| Formula | Space group | Case | Method | Remark | Result |
|---|---|---|---|---|---|
| orthorhombic SiGeC2 | Pmn21 | - | N12 | - | directionally averaged hole effective mass (harmonic mean) 0.630 m0; Voigt–Reuss–Hill shear modulus 141.4 GPa; E_VRH 342.3 GPa; energy of mixing ΔE_mix (reference states: SiC and GeC, both in space group P42/mnm) 19.94 meV/atom; Voigt-Reuss-Hill Poisson ratio ν_VRH 0.210; calculated Vickers hardness (empirical relation) 21.35 GPa |
| monoclinic ScBiGa4Al2N8 | Pm | - | r²SCAN | - | directionally averaged hole effective mass (harmonic mean) 0.824 m0; median optical excitation energy 6.252 eV; energy of mixing ΔE_mix (reference states: BiGa2AlN4 and ScGa2AlN4, both in space group Ama2) 11.87 meV/atom |
| Ba2SiSe2S3 | Cm | - | GGA-PBEsol | - | directionally averaged hole effective mass (harmonic mean) 0.934 m0 |
| monoclinic BaSr2Te3 | C2/c | - | HSE12s | - | directionally averaged hole effective mass (harmonic mean) 0.378 m0; Voigt–Reuss–Hill shear modulus 20.27 GPa; E_VRH 50.48 GPa; Γ-point frequency of the computational cell's topmost phonon branch 137.2 1/cm; Voigt-Reuss-Hill Poisson ratio ν_VRH 0.246; longitudinal sound velocity vl (polycrystalline) 3.516 km/s |
| monoclinic Pb3S2Se | C2/c | - | DFT-LDA | doubtful | directionally averaged hole effective mass (harmonic mean) 0.118 m0 |
| monoclinic BaSrCaPbSe4 | P2/m | - | GGA-PBEsol | doubtful | directionally averaged hole effective mass (harmonic mean) 0.472 m0 |
| monoclinic TiVO4 | P21/m | - | HISS | doubtful | directionally averaged hole effective mass (harmonic mean) 4.663 m0 |
| monoclinic Mg2SiGeP2As2 | C2 | - | GLLB-SC | - | directionally averaged hole effective mass (harmonic mean) 0.346 m0 |
| monoclinic NaBi2NbO6 | P21/c | - | GAM | doubtful | directionally averaged hole effective mass (harmonic mean) 0.841 m0 |
| monoclinic Sc3Ag3Te2Se4 | C2/m | - | r²SCAN | - | directionally averaged hole effective mass (harmonic mean) 0.290 m0; Voigt–Reuss–Hill shear modulus 21.15 GPa; E_VRH 57.04 GPa; energy of mixing ΔE_mix (reference states: ScAgTe2 and ScAgSe2, both in space group P-3m1) 7.460 meV/atom; Voigt-Reuss-Hill Poisson ratio ν_VRH 0.348; longitudinal sound velocity vl (polycrystalline) 3.864 km/s |
| orthorhombic SiGe3C4 | Amm2 | - | r²SCAN | - | directionally averaged hole effective mass (harmonic mean) 0.842 m0; Voigt–Reuss–Hill shear modulus 137.1 GPa; E_VRH 329.5 GPa; energy of mixing ΔE_mix (reference states: SiC and GeC, both in space group P42/mnm) 9.737 meV/atom; Voigt-Reuss-Hill Poisson ratio ν_VRH 0.201; calculated Vickers hardness (empirical relation) 20.70 GPa |
| KRbSn2S3 | R-3m | - | HSE | doubtful | directionally averaged hole effective mass (harmonic mean) 0.357 m0 |
| monoclinic Mg3Zn4Cd2Se9 | Cm | - | GGA-PBEsol | - | directionally averaged hole effective mass (harmonic mean) 0.268 m0; energy of mixing ΔE_mix (reference states: MgCd2Se3 and MgZn2Se3, both in space group P3m1) -0.507 meV/atom |
| monoclinic InGaAl4As6 | Cm | - | r²SCAN | - | directionally averaged hole effective mass (harmonic mean) 0.222 m0 |
| monoclinic Cu2CdSiS3Se | Cm | - | r²SCAN+D3(BJ)-ATM | - | directionally averaged hole effective mass (harmonic mean) 0.536 m0 |
| rhombohedral Cu2SnCl6 | R3 | two-dimensional structure, 1 ML | r²SCAN+D3(BJ) | - | directionally averaged hole effective mass (harmonic mean) 1.831 m0 |